DFT results

compound, symmetry, system, theory, remark, ¹⁸⁷Re A-tensor principal component (smallest in magnitude) [MHz], second-strongest principal component of the rhenium-187 hyperfine interaction [MHz], largest-magnitude principal value of the ¹⁸⁷Re hyperfine tensor [MHz], core-polarization part of the isotropic ¹⁸⁷Re hyperfine coupling [MHz]
diamond cubic silicon, #227, "point defect Reᵢ, charge 0, spin 1/2, about D2 symmetry, nucleus: Re with 10 Si at 2.45 to 2.73 Å, part of the defect and with the most spin", hybrid DFT (HSE06), "transition-metal guests' couplings missed their lab check; sensitive to the k-mesh; the orbital term is left out, and may be large", 60.0, -69.5, -201, -501